Formula  Symmetry  System  Functional  Volume [Å³/atom]
Mo3Al2  P4/mbm  external pressure of 10 GPa  MS-PBEl  14.5
NiAu3InBi  P3m1  -  PET-OMat-S (machine-learned potential)  20.1